Calculations on a free-standing brookite TiO₂(001) slab with 6 cation layers (orientation given in the axes of a 9.2 × 5.4 × 5.1 Å cell, both faces clean) with PBEsol on r2SCAN+rVV10 geometries (remark: not checked against measurements) yield a γ_surf (mean of both faces) of 1.0 J/m² and a magnitude of the vacuum potential step across the slab of 0.00 eV.
Calculations on a freestanding (110)-oriented monoclinic Hf₀.₅Zr₀.₅O₂ (P21/c) thin film with a thickness of 8 cation layers (Hf/Zr/Hf/Zr plane sequence, 1 substitutional NH on O sites per side per 38 Å² cell) with r2SCAN on r2SCAN+rVV10 geometries (remark: not checked against measurements) yield a γ_surf (mean of both faces, relative to the crystal and free NH3 and H2O at 0 K) of 2.1 J/m², a relative energy ΔE with the bulk m-phase (P21/c) and isolated NH₃ and H₂O at 0 K as reference states of 620.8 meV per cation, a bulk energy of the parent phase with respect to monoclinic P21/c bulk of 0.3 meV per cation and a total-energy change per substitution of NH for O on the bare film, with uptake of NH₃ and release of H₂O (negative when energetically favoured) of 1.208 eV.